tetragonal BGeLiO4 (I-4, no. 82), N atom occupying an O lattice site (N_O) by r2SCAN with HSE06 band edges -> zero phonon line (hole capture at charge -1) 3.53 eV, relaxation energy (hole capture at charge -1) 1.29 eV, mean phonon energy (hole capture at charge -1) 84 meV, lower bound on the Huang Rhys factor (hole capture at charge -1) 15.3, classical barrier to nonradiative capture (hole capture at charge -1) 0.98 eV, emission peak if radiative (hole capture at charge -1) 2.25 eV
monoclinic CdMgO2 (Cm, no. 8), vacant O site (Va_O), Wyckoff site 2a, x = 0.31, y = 0, z = 0.46 by r2SCAN with HSE06 band edges (remark: further charges may be stable) -> zero phonon line (hole capture at charge 0) 1.24 eV, relaxation energy (hole capture at charge 0) 0.64 eV, mean phonon energy (hole capture at charge 0) 35 meV, lower bound on the Huang Rhys factor (hole capture at charge 0) 18.3, classical barrier to nonradiative capture (hole capture at charge 0) 0.14 eV, emission peak if radiative (hole capture at charge 0) 0.60 eV
anosovite-type N5Ta3, interstitial N (N_i) by HSE -> zero phonon line (hole capture at charge 0) 1.15 eV, relaxation energy (hole capture at charge 0) 1.11 eV, mean phonon energy (hole capture at charge 0) 64 meV, lower bound on the Huang Rhys factor (hole capture at charge 0) 17.4, classical barrier to nonradiative capture (hole capture at charge 0) 0.00 eV
rhombohedral Ba2O6SrW (R-3, no. 148), H in an interstitial position (H_i) by r2SCAN with HSE06 band edges -> zero phonon line (hole capture at charge 0) 3.90 eV, relaxation energy (hole capture at charge 0) 0.99 eV, mean phonon energy (hole capture at charge 0) 77 meV, lower bound on the Huang Rhys factor (hole capture at charge 0) 12.9, classical barrier to nonradiative capture (hole capture at charge 0) 2.15 eV, emission peak if radiative (hole capture at charge 0) 2.91 eV
monoclinic P3ScSr3 (P2_1/c, no. 14), vacant P site (Va_P), at (0.38, 0.08, 0.66) on a 4e lattice site by r2SCAN+rVV10 with HSE06 band edges -> zero phonon line (electron capture at charge +2) 1.23 eV, relaxation energy (electron capture at charge +2) 0.30 eV, mean phonon energy (electron capture at charge +2) 22 meV, lower bound on the Huang Rhys factor (electron capture at charge +2) 14.1, classical barrier to nonradiative capture (electron capture at charge +2) 0.71 eV, emission peak if radiative (electron capture at charge +2) 0.93 eV
monoclinic HfMg2O4 (C2/m, no. 12), Dy atom occupying a Mg lattice site (Dy_Mg) by r2SCAN with HSE06 band edges (remark: further charges may be stable) -> zero phonon line (hole capture at charge 0) 4.64 eV, relaxation energy (hole capture at charge 0) 1.37 eV, mean phonon energy (hole capture at charge 0) 56 meV, lower bound on the Huang Rhys factor (hole capture at charge 0) 24.7, classical barrier to nonradiative capture (hole capture at charge 0) 1.94 eV, emission peak if radiative (hole capture at charge 0) 3.27 eV
monoclinic Al14Ca11O32 (C2, no. 5), vacant O site (Va_O), Wyck. 4c, x/a = 0.22, y/b = 0.3, z/c = 0.63 by r2SCAN with HSE06 band edges (remark: further charges may be stable) -> zero phonon line (hole capture at charge +1) 2.46 eV, relaxation energy (hole capture at charge +1) 2.45 eV, mean phonon energy (hole capture at charge +1) 46 meV, classical barrier to nonradiative capture (hole capture at charge +1) 0.00 eV
wurtzite ZnO (P63mc), Rh on Zn's site by DD-RSH-CAM -> zero phonon line (electron capture at charge +1) 2.18 eV, relaxation energy (electron capture at charge +1) 1.32 eV, mean phonon energy (electron capture at charge +1) 71 meV, lower bound on the Huang Rhys factor (electron capture at charge +1) 18.7, classical barrier to nonradiative capture (electron capture at charge +1) 0.14 eV, emission peak if radiative (electron capture at charge +1) 0.85 eV